First-principles data

LaAg8Al4 in I4/mmm; r2SCAN meta-GGA; g(EF): 0.36 per eV per atom
V2FeRu in P4/mmm; r2SCAN meta-GGA; g(EF): 1.01 per eV per atom
Zr2TiNiIr2Al3 in Amm2; r2SCAN meta-GGA; g(EF): 0.31 per eV per atom
Ti6GeN in R-3m; r2SCAN meta-GGA; g(EF): 0.44 per eV per atom
NbCrFe in Amm2; r2SCAN meta-GGA; g(EF): 0.78 per eV per atom
Y4Mg3Ru2 in P2/m; r2SCAN meta-GGA; g(EF): 0.68 per eV per atom
Pd4Pt5Al4 in I4/m; r2SCAN meta-GGA; g(EF): 0.35 per eV per atom
HfNiIrIn in F-43m; r2SCAN meta-GGA; g(EF): 0.31 per eV per atom
YCo2AsN in Cmcm; r2SCAN meta-GGA; g(EF): 0.52 per eV per atom
ZrRhPdPt in Pmmm; r2SCAN meta-GGA; g(EF): 0.82 per eV per atom
La7Ru2Ge2 in Imm2; r2SCAN meta-GGA; g(EF): 0.86 per eV per atom
CaGeP in P4/nmm; r2SCAN meta-GGA; g(EF): 0.25 per eV per atom
Hf2CN in P4/mmm; r2SCAN meta-GGA; g(EF): 0.21 per eV per atom
Mg2Cu3P in P63/mmc; r2SCAN meta-GGA; g(EF): 0.18 per eV per atom
YSc5Al6 in Immm; r2SCAN meta-GGA; g(EF): 0.35 per eV per atom
Sc3Ni4Si4 in Immm; r2SCAN meta-GGA; g(EF): 0.50 per eV per atom